DFT results

At the DFT (r2SCAN) level, NaZr2N2Cl2 (R-3m, #166) shows a density of 4.20 g/cm^3, an energy relative to competing phases of 180 meV per atom, a cohesive energy E_c of 5.41 eV atom⁻¹ and a total density of states (TDOS) at E_F of 0.35 per eV per atom.